Computed values

formula	space group	theory	remark	result
InTlF$_{6}$	P$\bar{3}$	HSE06	-	density 5.420 g/cm³; mean distance to the nearest neighbour 2.111 Å; lattice constant a 5.567 Å; lattice constant c 14.84 Å
Ag$_{2}$Al$_{3}$	P$\bar{3}$m1	r²SCAN	-	density 5.586 g/cm³; mean distance to the nearest neighbour 2.584 Å; lattice constant a 4.355 Å; lattice constant c 5.368 Å; mean distance from the Ag site to its 8 nearest neighbours 2.685 Å
Cs3TaO2S2	Imm2	PBEsol	-	density 3.943 g/cm³; mean distance to the nearest neighbour 2.406 Å; lattice constant a 6.629 Å; lattice constant b 10.86 Å; lattice constant c 7.903 Å; mean distance from the Ta site to its 2 nearest neighbours 1.820 Å
HgPbF$_{6}$	R$\bar{3}$	r²SCAN	-	density 6.773 g/cm³; mean distance to the nearest neighbour 2.107 Å; lattice constant a 5.296 Å; lattice constant c 15.80 Å; mean distance from the Pb site to its 6 nearest neighbours 2.081 Å
CsRbPdGe$_{2}$	P$\bar{6}$m2	PBEsol	-	density 3.605 g/cm³; mean distance to the nearest neighbour 2.780 Å; lattice constant a 6.028 Å; lattice constant c 6.881 Å; mean distance from the Ge site to its first shell of neighbours 2.218 Å
CuAlF$_{6}$	P$\bar{3}$	r²SCAN	doubtful	density 3.955 g/cm³; mean distance to the nearest neighbour 1.834 Å; lattice constant a 4.820 Å; lattice constant c 12.80 Å
Ag$_{5}$Zn$_{4}$	I4/mmm	r²SCAN	-	density 9.284 g/cm³; mean distance to the nearest neighbour 2.763 Å; lattice constant a 2.897 Å; lattice constant c 34.14 Å; mean distance from the Zn site to its first shell of neighbours 2.765 Å
Zr$_{2}$Pt$_{3}$S$_{5}$Se$_{5}$	P3m1	r2SCAN+D3(BJ)	-	density 6.870 g/cm³; mean distance to the nearest neighbour 2.518 Å; lattice constant a 3.667 Å; lattice constant c 27.46 Å; mean distance from the Zr site to its 6 nearest neighbours 2.615 Å